Calculations on a free-standing (-111) slab of monoclinic (P21/c) HfO2 with 6 cation layers (bare, doped with 1 La for Hf and 1 F for O per 44 Å² cell, dopants in the second cation layer) with PBEsol on r2SCAN+rVV10 geometries (remark: not checked against measurements) yield a solution energy (taking up hexagonal La2O3 and HF and giving off monoclinic HfO2 and H2O) of 0.179 eV per La and a change in vacuum-level offset upon doping (face nearer the dopants minus far face) of 0.44 eV.